Simulation summary

| Compound | System | Theory | Remark | Result |
|---|---|---|---|---|
| Cl substituting for Co at the Σ3 (112)[1-10] symmetric tilt grain boundary in fluorite CoSi2 | segregant areal density 0.96 nm^-2 | r2SCAN + Landauer transport | this method missed its lab check on pure metals' clean boundaries; may not be converged | increase in resistance-area product over the clean boundary 0.34 fΩ m²; resistance–area product (RA) 2.04 fΩ m²; average electron reflection coefficient 62.4 %; Landauer conductance per unit cross-sectional area 0.3052 ×10¹⁵ S/m² |
| H at the 70° (10 -6 -4 1)/(8 -6 -2 -9) asymmetric GB in hcp Ru | lowest-energy configuration found, 7.94 solute atoms/nm² | LAK + Landauer transport | the same calculation in r2SCAN missed its lab check on pure metals' clean boundaries; the solute changed the boundary's structure; a lower structure may exist | increase in resistance-area product over the clean boundary 0.093 fΩ m²; resistance–area product (RA) 0.858 fΩ m²; mean electron reflection probability for incidence from the (10 -6 -4 1) grain 54.8 %; mean electron reflection probability for incidence from the (8 -6 -2 -9) grain 60.2 %; Landauer conductance per unit cross-sectional area 0.6708 ×10¹⁵ S/m² |
| Zn at the Σ11 (113)[1-10] symmetric tilt grain boundary in fcc Ir | substituting for Ir, 8.16 solute atoms per nm² | PBEsol+SOC + Landauer transport | the same calculation in r2SCAN missed its lab check on pure metals' clean boundaries; may not be converged | increase in resistance-area product over the clean boundary 0.383 fΩ m²; resistance–area product (RA) 0.711 fΩ m²; average electron reflection coefficient 58.0 %; Landauer conductance per unit cross-sectional area 0.8147 ×10¹⁵ S/m² |
| P substitutionals on Si sites at the (011) TB in C54 TiSi2 | 3.53 at./nm² of solute, a < b < c | LAK + Landauer transport | the same calculation in r2SCAN missed its lab check on pure metals' clean boundaries; the solute hardly binds there; the solute's site lies off the boundary plane; may not be converged | increase in resistance-area product over the clean boundary 0.181 fΩ m²; resistance–area product (RA) 0.995 fΩ m²; average electron reflection coefficient 38.0 %; Landauer conductance per unit cross-sectional area 0.3819 ×10¹⁵ S/m² |
| carbon at the asymmetric Σ75 (3 -4 0)/(2 -11 10) grain boundary with 52.2° misorientation in body-centered cubic molybdenum | lowest-energy configuration found, 5.37 solute atoms/nm² | PBEsol + Landauer transport | the same calculation in r2SCAN missed its lab check on pure metals' clean boundaries | increase in resistance-area product over the clean boundary 0.206 fΩ m²; resistance–area product (RA) 1.11 fΩ m²; mean electron reflection probability for incidence from the (3 -4 0) grain 57.8 %; mean electron reflection probability for incidence from the (2 -11 10) grain 57.2 %; Landauer conductance per unit cross-sectional area 0.5168 ×10¹⁵ S/m² |
| symmetric [1-10] tilt grain boundary on the (112) plane of C11b MoSi2 containing Ti in place of Si | segregant areal density 1.22 nm^-2 | LAK + Landauer transport | the same calculation in r2SCAN missed its lab check on pure metals' clean boundaries; may not be converged; sensitive to the cell, as the crystal has few channels | increase in resistance-area product over the clean boundary -1.5 fΩ m²; resistance–area product (RA) 14.9 fΩ m²; average electron reflection coefficient 63.3 %; Landauer conductance per unit cross-sectional area 0.04264 ×10¹⁵ S/m² |
| Σ5 (210)[001] symmetrical tilt grain boundary of CsCl-type RuAl with interstitial oxygen | segregant areal density 2.51 nm^-2 | PBEsol + Landauer transport | the same calculation in r2SCAN missed its lab check on pure metals' clean boundaries; may not be converged | increase in resistance-area product over the clean boundary 0.18 fΩ m²; resistance–area product (RA) 1.88 fΩ m²; average electron reflection coefficient 71.6 %; Landauer conductance per unit cross-sectional area 0.3806 ×10¹⁵ S/m² |
| grain-boundary Ag in fcc Cu (Σ13 symmetric tilt, plane (510), axis [001]) | taking the place of copper atoms, 1.02 solute atoms per square nanometre | PBEsol + Landauer transport | the same calculation in r2SCAN missed its lab check on pure metals' clean boundaries; may not be converged | increase in resistance-area product over the clean boundary 0.008 fΩ m²; resistance–area product (RA) 0.119 fΩ m²; average electron reflection coefficient 11.9 %; Landauer conductance per unit cross-sectional area 0.9976 ×10¹⁵ S/m² |
| N-containing (110) twin boundary of NiSi (structure type MnP, N in interstitial positions) | segregant areal density 1.47 nm^-2 | PBEsol + Landauer transport | the same calculation in r2SCAN missed its lab check on pure metals' clean boundaries | increase in resistance-area product over the clean boundary 0.2 fΩ m²; resistance–area product (RA) 1.34 fΩ m²; average electron reflection coefficient 45.3 %; Landauer conductance per unit cross-sectional area 0.3375 ×10¹⁵ S/m² |
| magnesium substituted on the Cu sublattice at the symmetric (101)[010] tilt grain boundary in θ-CuAl2 | segregant areal density 1.08 nm^-2 | LAK + Landauer transport | the same calculation in r2SCAN missed its lab check on pure metals' clean boundaries; a lower structure of the clean boundary exists; may not be converged | increase in resistance-area product over the clean boundary 0.061 fΩ m²; resistance–area product (RA) 0.738 fΩ m²; average electron reflection coefficient 41.4 %; Landauer conductance per unit cross-sectional area 0.5609 ×10¹⁵ S/m² |
| Ti at the Σ5 (210)[001] symmetric tilt grain boundary in fcc Rh | taking the place of rhodium atoms, 6.19 solute atoms per square nanometre | LAK + Landauer transport | the same calculation in r2SCAN missed its lab check on pure metals' clean boundaries; may not be converged | increase in resistance-area product over the clean boundary 0.534 fΩ m²; resistance–area product (RA) 0.835 fΩ m²; average electron reflection coefficient 66.5 %; Landauer conductance per unit cross-sectional area 0.7957 ×10¹⁵ S/m² |
| Mn substituting for Al at the Σ5 (310)[001] symmetric tilt grain boundary in L12 Al3Sc | 0.95 solute atoms per nm² | r2SCAN + Landauer transport | this method missed its lab check on pure metals' clean boundaries; what a magnetic solute adds depends strongly on the functional; may not be converged | increase in resistance-area product over the clean boundary 0.090 fΩ m²; resistance–area product (RA) 1.88 fΩ m²; average electron reflection coefficient 52.2 %; Landauer conductance per unit cross-sectional area 0.2768 ×10¹⁵ S/m² |
| O-decorated 52.2° Σ75 (3 -4 0)/(2 -11 10) asymmetric GB of CsCl-structured NiAl | lowest-energy configuration found, 4.88 solute atoms/nm² | r2SCAN + Landauer transport | this method missed its lab check on pure metals' clean boundaries; the solute changed the boundary's structure; a lower structure may exist; may not be converged | increase in resistance-area product over the clean boundary 0.564 fΩ m²; resistance–area product (RA) 1.29 fΩ m²; mean electron reflection probability for incidence from the (3 -4 0) grain 56.8 %; mean electron reflection probability for incidence from the (2 -11 10) grain 57.2 %; Landauer conductance per unit cross-sectional area 0.4430 ×10¹⁵ S/m² |
| B at the Σ9 (114)[1-10] symmetric tilt grain boundary in bcc W | interstitial segregant, 4.69 atoms/nm² of boundary | PBEsol + Landauer transport | the same calculation in r2SCAN missed its lab check on pure metals' clean boundaries; the functionals differ widely on the added resistance; may not be converged | increase in resistance-area product over the clean boundary 0.23 fΩ m²; resistance–area product (RA) 1.45 fΩ m²; average electron reflection coefficient 58.0 %; Landauer conductance per unit cross-sectional area 0.3994 ×10¹⁵ S/m² |
| Ti at the symmetric Σ11 (113)[1-10] tilt GB in face-centered cubic Al | taking the place of aluminum atoms, 7.56 solute atoms per square nanometre | r2SCAN + Landauer transport | this method missed its lab check on pure metals' clean boundaries; may not be converged | increase in resistance-area product over the clean boundary 0.969 fΩ m²; resistance–area product (RA) 1.32 fΩ m²; average electron reflection coefficient 65.4 %; Landauer conductance per unit cross-sectional area 0.4973 ×10¹⁵ S/m² |